Computed values

compound, symmetry, case, theory, remark, result, experiment
Ag2As3Li4Na3, No. 9, point defect H_{i}, "r2SCAN+rVV10, against HSE06's band edges", -, "depth of the donor charge transition level from the CBM 0.30 eV; acceptor energy level EA measured from the top of the valence band 0.55 eV; deepest defect level measured from the nearest band edge 0.30 eV; ΔE_form(H_i, q = +1) at the VBM 1.26 eV", -
AsLi2Rb3Te2Zn, No. 59, (0 0 1) surface plane, "HSE06, as a correction to r2SCAN+rVV10", -, ionization energy I from DFT-HSE06 2.21 eV; HSE06 electron affinity of the most stable surface 0.22 eV, -
Si4TaW, No. 123, (1 1 1) surface plane, r2SCAN meta-GGA, -, surface formation energy 2.56 J m⁻², -
MgO8Tc2, No. 164, -, r2SCAN meta-GGA, -, bulk modulus K 21 GPa, -
Be4PoSe3, No. 121, -, r2SCAN+rVV10, -, magnetization M 0.00 Bohr magnetons per atom, -
InO48RuSn16Zr6, No. 162, -, r2SCAN meta-GGA, -, E_f -2.18 eV per atom, -
C2TaZr, No. 141, -, r2SCAN meta-GGA, -, bulk modulus K 284 GPa, -
alpha-cobalt(II) metavanadate, -, -, r2SCAN+U, -, rigidity modulus 39 GPa; modulus of elasticity in tension 96 GPa, -
LuMgO6ScTi, No. 148, -, r2SCAN meta-GGA, -, volumetric mass density 5.70 g/cm³; formation energy with respect to competing phases 83 meV per atom; cohesive energy per atom 6.65 eV per atom, -
Co4Fe7Ga, No. 2, -, r2SCAN meta-GGA, -, E_f -0.14 eV per atom, -
Al4GeSe2, No. 166, -, r2SCAN meta-GGA, -, volumetric mass density 3.28 g/cm³; formation energy with respect to competing phases 136 meV per atom; cohesive energy per atom 3.71 eV per atom, -
Fe5Na3O9, No. 15, -, r2SCAN+U, -, E_f -1.76 eV per atom, -
HfS6Zr2, No. 162, -, DD-r2SCANH with spin-orbit coupling, -, energy by which the lowest direct gap exceeds the band gap with the DD-r2SCANH functional 0.64 eV, -
C2Mo2NbO2, No. 164, -, r2SCAN meta-GGA, -, average volume per atom 11.2 Å³ per atom, -
Mg30HgZnSe31, Cm, -, HSE06 hybrid DFT, -, calculated fundamental gap including spin–orbit effects 2.32 eV, -
HfPd2Zr3, No. 42, -, r2SCAN meta-GGA, the magnetic order is undecided, magnetization M 0.11 Bohr magnetons per atom, -
Be3HgTe4, No. 121, (1 0 2) surface plane, r2SCAN+rVV10, -, surface formation energy 0.44 J m⁻², -
BiLi2O6Sb, No. 13, (1 2 -1) surface plane, r2SCAN meta-GGA, may be polar, surface formation energy 1.20 J m⁻², -
Cu(NO3)2, P41212, -, r2SCAN+U+rVV10, -, calculated band-gap energy 2.15 eV, -
CdInLiS3, No. 8, -, HSE06+D3, -, E_f -0.86 eV per atom, -
Ti7Nb2C6Sb2, C2/m, -, r2SCAN meta-GGA, -, rigidity modulus 107 GPa; modulus of elasticity in tension 262 GPa, -
tantalum disulphide, No. 40, -, r2SCAN+rVV10, -, volumetric mass density 6.67 g/cm³; formation energy with respect to competing phases 10 meV per atom; cohesive energy per atom 6.03 eV per atom, "TaS2 (phase not stated): cohesive energy = 5.87 eV per atom; TaS2 (trigonal): density = 7.16 g/cm³ (powder, x-ray diffraction)"
Cd2OS, No. 122, -, r2SCAN meta-GGA, -, rigidity modulus 16 GPa; modulus of elasticity in tension 46 GPa, -
MoSiO2(PO4), C2/c, -, r2SCAN+U+rVV10, -, bulk modulus K 82 GPa, -
As6Pd2Rh, No. 61, (0 0 1) surface plane, r2SCAN meta-GGA, "on (001), with the saddle 0.10 eV below the gas", energy barrier for dissociating gaseous H2S on the surface (r²SCAN) 0.00 eV, -
F48HfIn7Sc7Sr, No. 1, -, r2SCAN0, -, calculated band-gap energy 9.31 eV, -
CuRbTe, No. 129, -, r2SCAN+rVV10, -, volumetric mass density 5.36 g/cm³; formation energy with respect to competing phases 96 meV per atom; cohesive energy per atom 3.08 eV per atom, -
B3Co4Pt, No. 140, -, r2SCAN meta-GGA, -, magnetization M 0.00 Bohr magnetons per atom, -
GeMg19S14Se6, No. 87, -, r2SCAN+rVV10, -, rigidity modulus 54 GPa; modulus of elasticity in tension 131 GPa, -
CsN3Zr2, No. 164, -, r2SCAN meta-GGA, -, average volume per atom 15.7 Å³ per atom, -
Co7Ge, No. 25, -, r2SCAN meta-GGA, -, magnetization M 1.50 Bohr magnetons per atom, -
IrRu3Se2Te6, No. 148, -, r2SCAN meta-GGA, -, average volume per atom 21.3 Å³ per atom, -